DFT results

When the reaction Zr* + 4 F* + 3 C2H6(g) → Zr vacancy + ZrF(C2H5)3(g) + 3 HF(g) at a top Zr atom (originally bonded to 6 F) on amorphous form of ZrF₄ (1.39 nm² cell) is calculated with r2SCAN+rVV10 (remark: this method missed its lab check on which materials etch; one site of one small amorphous model), the overall reaction energy, normalised to the number of atoms removed is 10.57 eV. When the reaction Al* + 3 F* + 2 Htfac(g) → Al vacancy + AlF(tfac)2(g) + 2 HF(g) (tfac = trifluoroacetylacetonate) at a top Al atom (originally bonded to 5 F) on α-AlF₃(01-12) at the pentacoordinated surface site (1.92 nm² cell) is calculated with RPBE//r2SCAN+rVV10 (remark: r2SCAN+rVV10 missed its lab check on which materials etch), the overall reaction energy, normalised to the number of atoms removed is 2.79 eV.